Calculated properties

Within r2SCAN+rVV10, for the best-conducting or the mean polarisation, H1 In2 Na4 (No. 65) is found to have an energy ħω_pl of the lowest plasma resonance (highest-conductivity or mean polarisation) of 1.39 eV. Within r2SCAN, for the best-conducting or the mean polarisation, Ge3 Li2 Ni1 (No. 194) (remark: above a zero of ε1 at 0.56 eV that is too damped to count) is found to have an energy ħω_pl of the lowest plasma resonance (highest-conductivity or mean polarisation) of 16.12 eV. Ca1 Hf2 S3 Se1 (No. 6) was studied in r2SCAN, for the best-conducting or the mean polarisation, where its energy ħω_pl of the lowest plasma resonance (highest-conductivity or mean polarisation) equals 1.86 eV. Ca1 Ni2 Si1 (No. 63) was studied in r2SCAN, for the best-conducting or the mean polarisation (remark: above a zero of ε1 at 5.02 eV that is too damped to count), where its energy ħω_pl of the lowest plasma resonance (highest-conductivity or mean polarisation) equals 15.09 eV. Within r2SCAN, for the best-conducting or the mean polarisation, Nb1 S2 Sn1 (No. 194) is found to have an energy ħω_pl of the lowest plasma resonance (highest-conductivity or mean polarisation) of 19.89 eV. Zr2Al4C5 (R-3m) was studied in r2SCAN, for the best-conducting or the mean polarisation (remark: above a zero of ε1 at 0.76 eV that is too damped to count), where its energy ħω_pl of the lowest plasma resonance (highest-conductivity or mean polarisation) equals 19.95 eV. Within r2SCAN+rVV10, for the best-conducting or the mean polarisation, Cu2 Ge2 Li5 (No. 164) is found to have an energy ħω_pl of the lowest plasma resonance (highest-conductivity or mean polarisation) of 14.21 eV. Within r2SCAN, for the best-conducting or the mean polarisation, ordered LiMg0.5Cd0.5 (No. 216) is found to have an energy ħω_pl of the lowest plasma resonance (highest-conductivity or mean polarisation) of 2.20 eV. Bi1 I1 Sr1 (No. 129) was studied in r2SCAN, for the best-conducting or the mean polarisation, where its energy ħω_pl of the lowest plasma resonance (highest-conductivity or mean polarisation) equals 2.53 eV. Li1 Sn4 Tc1 (No. 140) was studied in r2SCAN+rVV10, for the best-conducting or the mean polarisation, where its energy ħω_pl of the lowest plasma resonance (highest-conductivity or mean polarisation) equals 15.50 eV. Ba1 Ge1 Pt1 (No. 198) was studied in r2SCAN, for the best-conducting or the mean polarisation, where its energy ħω_pl of the lowest plasma resonance (highest-conductivity or mean polarisation) equals 10.74 eV. Within PBEsol, for the best-conducting or the mean polarisation, Lu1 Pt2 Si1 (No. 194) (wavelength: 633, thickness: 10) (remark: above a zero of ε1 at 2.35 eV that is too damped to count) is found to have an energy ħω_pl of the lowest plasma resonance (highest-conductivity or mean polarisation) of 14.96 eV. Within r2SCAN, for the best-conducting or the mean polarisation, Al6 Li2 Pt3 (No. 164) is found to have an energy ħω_pl of the lowest plasma resonance (highest-conductivity or mean polarisation) of 2.58 eV. Al1 C2 Sc1 Ta2 (No. 194) (wavelength: 633, thickness: 10) was studied in PBEsol, for the best-conducting or the mean polarisation (remark: above a zero of ε1 at 1.00 eV that is too damped to count), where its energy ħω_pl of the lowest plasma resonance (highest-conductivity or mean polarisation) equals 20.18 eV. Within r2SCAN, for the best-conducting or the mean polarisation, Ag1 O1 (No. 180) (remark: above a zero of ε1 at 1.98 eV that is too damped to count) is found to have an energy ħω_pl of the lowest plasma resonance (highest-conductivity or mean polarisation) of 5.35 eV. Ga1 Mg2 (No. 141) was studied in r2SCAN, for the best-conducting or the mean polarisation, where its energy ħω_pl of the lowest plasma resonance (highest-conductivity or mean polarisation) equals 12.71 eV. Cu2 Rh1 Zr1 (No. 139) was studied in r2SCAN, for the best-conducting or the mean polarisation (remark: above a zero of ε1 at 1.07 eV that is too damped to count), where its energy ħω_pl of the lowest plasma resonance (highest-conductivity or mean polarisation) equals 15.12 eV. Bi1 Mg1 Sb2 (No. 123) was studied in r2SCAN+rVV10, for the best-conducting or the mean polarisation, where its energy ħω_pl of the lowest plasma resonance (highest-conductivity or mean polarisation) equals 4.03 eV. Au2 Ra1 (No. 191) was studied in r2SCAN, for the best-conducting or the mean polarisation, where its energy ħω_pl of the lowest plasma resonance (highest-conductivity or mean polarisation) equals 7.07 eV. Within r2SCAN, for the best-conducting or the mean polarisation, NiAlSi (Pnma) is found to have an energy ħω_pl of the lowest plasma resonance (highest-conductivity or mean polarisation) of 19.38 eV. TiNbSe4 (P2/m) was studied in r2SCAN, for the best-conducting or the mean polarisation (remark: above a zero of ε1 at 2.23 eV that is too damped to count), where its energy ħω_pl of the lowest plasma resonance (highest-conductivity or mean polarisation) equals 20.00 eV. B1 Mg1 Ni1 (No. 62) was studied in r2SCAN, for the best-conducting or the mean polarisation (remark: above a zero of ε1 at 8.66 eV that is too damped to count), where its energy ħω_pl of the lowest plasma resonance (highest-conductivity or mean polarisation) equals 18.09 eV. Within r2SCAN, for the best-conducting or the mean polarisation, Li3 Zn1 (No. 164) (wavelength: 300, thickness: 10) is found to have an energy ħω_pl of the lowest plasma resonance (highest-conductivity or mean polarisation) of 9.84 eV. Within r2SCAN, for the best-conducting or the mean polarisation, Na1 O6 W2 (No. 83) is found to have an energy ħω_pl of the lowest plasma resonance (highest-conductivity or mean polarisation) of 2.18 eV.